A B dopant on a Se site in Ge₄S₃Se (P-1, No. 2) (ordered alloy) was studied in r2SCAN+rVV10 (remark: this charge state isn't settled), where its net atomic charge of B from Bader analysis, defect charge state +1 equals 0.72 e, its net atomic charge of B from Bader analysis, defect charge state -1 equals -0.58 e and its net atomic charge of B from Bader analysis, defect charge state -3 equals -0.75 e.
Within r²SCAN, a B dopant on a Sr site in orthorhombic Bi₂O₉SrTa₂ (Cmc2₁, No. 36) is found to have a net atomic charge of B from Bader analysis, defect charge state +1 of 2.39 e.